Crystal  System  Method  Remark  Result
Si(111):H, one H on each top Si atom, after substituting Cl for 5.2 H per nm²  1.15 nm² cell  r2SCAN+rVV10  from a provisional projection  mean ICOHP of the intact back bonds to Si before the modification (surface Si bonded to 1 Cl of the added atoms) -5.55 eV; mean ICOHP of the intact back bonds to Si after the modification (surface Si bonded to 1 Cl of the added atoms) -5.54 eV
(0001) face of low quartz (SiO₂), initially adsorbate-free and closed by Si–O–Si linkages, with HBr adsorbed to an areal density of 0.7 nm⁻²  1.44 nm² cell  r2SCAN+rVV10  a rebuilt layer, which a real surface needn't reach; from a provisional projection  mean ICOHP of the intact back bonds to Si before the modification (surface O bonded to 1 H of the added atoms) -8.95 eV; mean ICOHP of the intact back bonds to Si after the modification (surface O bonded to 1 H of the added atoms) -9.46 eV